Crystal  Space group  Case  Method  Remark  Result
SiCl3I(ads) → SiCl2I(ads) + Cl(ads) on tetragonal MoSi2(110) (Mo/Si termination)  -  -  r2SCAN+rVV10//rev-vdW-DF2  not checked against measurements  reaction energy for separately adsorbed reactants and products -0.64 eV
Ba,W-codoped polar orthorhombic Hf0.5Zr0.5O2 (Pca2₁) with 3.12% Ba and 3.12% W on the cation sites  -  fully relaxed, single Hf15Zr15BaWO64 SQS  hybrid DFT (HSE06)  not checked against measurements  cell parameter a 5.294 Å; b lattice parameter 5.070 Å; cell parameter c 5.102 Å
amorphous Ga-Zn-O with Ga:Zn = 1:5  -  O atom (of those within 4 Å) whose 1s level changes most at an O vacancy (charge +2)  LAK with a full core hole on r2SCAN geometries  such values missed their lab check; a learned potential made the glass; some sites include a lasting rearrangement of the glass  ΔE_centroid(O K-edge), defect minus pristine at the same atom, mean of 3 sites bonded to 3 Zn 0.00 eV; ΔE_centroid(O K-edge), defect minus pristine at the same atom, mean of 7 sites bonded to 4 Zn -0.01 eV
monoclinic HfO2  #14  substitutional N on the O site next to substitutional Mg on the Hf site (NO–MgHf), charge 0, spin 1/2, on the O site with 3 Hf at a mean 2.08 Å, about C1 symmetry, nucleus: N with 1 O at 1.37 Å, 2 Hf at 2.21 to 2.24 Å and 1 Mg at 2.37 Å, part of the defect and with the most spin  hybrid DFT (HSE06)  -  principal component of A(¹⁴N) with the smallest absolute value -5.20 MHz; intermediate-magnitude principal value of the ¹⁴N hyperfine tensor -7.55 MHz; ¹⁴N hyperfine A-tensor eigenvalue with the largest absolute value 104 MHz; core spin-polarisation contribution to the ¹⁴N Fermi contact term -36.6 MHz